Simulation summary

When Sc4Hf3NbN8 in R-3m is calculated with DFT (r2SCAN), the position of the reflectivity dip is 460 nm and the R at the reflectance dip is 8 %.
We ran DFT (r2SCAN) on ScZr in Pnma and found that its position of the reflectivity dip is 540 nm and its R at the reflectance dip is 55 %.
When Ca3Zn2Sn7 in P2/m is calculated with DFT (r2SCAN), the position of the reflectivity dip is 530 nm and the R at the reflectance dip is 59 %.
We ran DFT (r2SCAN) on CaAuAl4 in Cmcm and found that its position of the reflectivity dip is 720 nm and its R at the reflectance dip is 60 %.
When La6PtAu5 in Immm is calculated with DFT (r2SCAN), the position of the reflectivity dip is 740 nm and the R at the reflectance dip is 54 %.
When CuAgZn6 in P-6m2 is calculated with DFT (r2SCAN), the position of the reflectivity dip is 690 nm and the R at the reflectance dip is 41 %.
We ran DFT (r2SCAN) on Mg2PdAg in Fm-3m and found that its position of the reflectivity dip is 510 nm and its R at the reflectance dip is 50 %.
When ZrTaZn4 in F-43m is calculated with DFT (r2SCAN), the position of the reflectivity dip is 430 nm and the R at the reflectance dip is 42 %.